- orthorhombic Zn2VN3 (Cmc21), nitrogen-on-zinc antisite (N_{Zn}), at the chemical potentials of the host's decomposition phases: r2SCAN with HSE06 band edges formation energy with Fermi level at valence band top (charge +3) 2.47 eV, formation energy with Fermi level at valence band top (charge +2) 3.25 eV, formation energy with Fermi level at valence band top (charge +1) 4.14 eV, formation energy with Fermi level at valence band top (charge 0) 5.64 eV
- trigonal Ti6Al2N (10-11) surface (P-3m1), outermost layer 2 Ti, subsurface TiAl: r²SCAN surface energy 2.32 J/m2